Calculated properties

Within r2SCAN meta-GGA, Cd$_{4}$SnSe$_{5}$ in I$\bar{4}$ ((001) in-plane biaxial strain of +2%) is found to have a mean atomic volume of 30.8 A^3/atom.
Al$_{2}$GaAs$_{3}$ in I$\bar{4}$m2 was studied in GFN1-xTB (tight binding), where its mean atomic volume equals 22.4 A^3/atom.
AsCu2LiS4 in I-42m was studied in r2SCAN+SOC, where its mean atomic volume equals 18.8 A^3/atom.
AgBiF4 in I41/amd (+2.4% biaxial strain in the (001) plane) was studied in PBEsol+D3, where its mean atomic volume equals 15.4 A^3/atom.
Within LDA+U, Al$_{2}$ZnSe$_{3}$S in Cm is found to have a mean atomic volume of 21.7 A^3/atom.
Ni2AuCd in P4/mmm (+0.5% uniaxial strain along [100]) was studied in HSEsol+SOC, where its mean atomic volume equals 13.7 A^3/atom.
RuTaHf$_{2}$ in P4/mmm was studied in GGA-PBEsol, where its mean atomic volume equals 18.0 A^3/atom.
Within PET-OMat-S (machine-learned potential), VW$_{3}$C$_{4}$ in P$\bar{6}$m2 is found to have a mean atomic volume of 10.3 A^3/atom.
Within PET-MAD-S 1.6 (machine-learned potential), GaAlB2P4 in Amm2 is found to have a mean atomic volume of 15.7 A^3/atom.
Within HISS, In$_{4}$ScLuS$_{8}$ in C2/m is found to have a mean atomic volume of 23.6 A^3/atom.
Within HSE06 hybrid DFT, Si$_{3}$GeSn$_{2}$ in P3m1 ((0001) in-plane biaxial strain of -1.5%) is found to have a mean atomic volume of 24.5 A^3/atom.
Within GGA-PBEsol, Ti3Mo2Al in P4/mmm is found to have a mean atomic volume of 15.6 A^3/atom.